[r2SCAN] tetragonal Co5Ta2B2P (space group P4/mbm): maximum on-site magnetic moment = 1.14 μ_B, μ_0M_s = 0.65 T, absolute DOS spin polarization at E_F = 71 %, energetic preference for ferromagnetism over the lowest-lying alternative ordering = 26 meV per magnetic atom
[r2SCAN+U] monoclinic CoBiSr2O6 (space group P2_1/c): maximum on-site magnetic moment = 2.93 μ_B, μ_0M_s = 0.00 T, energetic preference for ferromagnetism over the lowest-lying alternative ordering = -72 meV per magnetic atom